Simulation summary

intermediate in the gas-phase exchange of ligands between HfF4 and AlI3 to give HfF3I and AlFI2, singlet state, off-pathway, with both old and new bonds present by PBE0-D3(BJ)//ωB97X-D3(BJ) (remark: not checked against measurements) -> enthalpy relative to the separated reactants at 298 K -107.6 kJ mol⁻¹
amorphous indium gallium zinc oxide with an atomic ratio of In:Ga:Zn = 10:1:1, O atom (bonded to 2 In and 1 Ga; 3.25 Å from the defect) at interstitial H (charge +1; as a hydroxyl; nearest metals In at 2.5 Å, In at 2.7 Å, Zn at 2.7 Å, In at 2.9 Å and In at 3.1 Å) by LAK on r2SCAN geometries (remark: such values missed their lab check; a learned potential made the glass) -> ¹⁷O quadrupole coupling constant (C_Q) 4.33 MHz
ScNi2Si2 [I4/mmm] by PBEsol + Boltzmann transport (remark: the same calculation in r2SCAN missed its lab check) -> electron-phonon resistivity at 373 K along [100] 25.6 micro-ohm cm, ρc(373 K), phonon-limited 13.7 micro-ohm cm, directionally averaged electron-phonon resistivity at 373 K 19.9 micro-ohm cm
an isolated pair of neutral Zn and As atoms, lowest electronic state found, relative to the separate atoms by scalar-relativistic MP2 (remark: not checked against measurements) -> two-body interaction energy at 0.25 Å separation 10101.9 eV, two-body interaction energy at 0.6 Å separation 869.3 eV, two-body interaction energy at 0.7 Å separation 508.3 eV, two-body interaction energy at 0.8 Å separation 296.6 eV, two-body interaction energy at 0.9 Å separation 170.6 eV, two-body interaction energy at 1 Å separation 101.9 eV